[r²SCAN+rVV10] AlN(0001) with 0.75 ML NH2 + 0.25 ML NH3 on the surface Al atoms, reaction N-H* + Hf(MeCp)2Me2 → N-Hf(MeCp)Me2* + MeCpH (Hf(MeCp)2Me2 = dimethylbis(methylcyclopentadienyl)hafnium), 1.00 nm² periodic slab model (remark: crowded by its periodic images; the polar slab has an unscreened field): H–C separation at the saddle point for the bond that forms = 1.46 Å, Hf–N separation at the saddle point for the bond that forms = 2.20 Å, dTS(N–H) of the bond cleaved in the reaction = 1.32 Å, TS imaginary frequency (lower bound) = 1219 1/cm
[r²SCAN+rVV10] Si(100)-(2×1) with a monolayer of hydrogen (one H on every dimerized Si), reaction Si-H* + GaEt3 → Si-GaEt2* + C2H6 (ligand exchange on a hydrogen-ended surface), computational cell spanning 1.18 nm^2: saddle-point distance R(H···C) of the bond formed in the reaction = 1.59 Å, saddle-point distance R(Ga···Si) of the bond formed in the reaction = 2.68 Å, TS bond length of the scissile Si-H bond = 1.85 Å, TS bond length of the scissile Ga-C bond = 2.20 Å, lower limit of the transition-state imaginary vibrational frequency = 1089 1/cm
[r²SCAN+rVV10] a-Ta2O5 slab with 4.7 surface OH per nm², reaction O-H* + HfCpCl3 → O-HfCl3* + CpH (HfCpCl3 = trichloro(cyclopentadienyl)hafnium), 1.27 nm² periodic slab model (remark: one patch of a glass that a learned potential made; other bonds change too; the slab has a lower form): H–C separation at the saddle point for the bond that forms = 1.32 Å, Hf–O separation at the saddle point for the bond that forms = 2.01 Å, dTS(O–H) of the bond cleaved in the reaction = 1.32 Å, TS imaginary frequency (lower bound) = 989 1/cm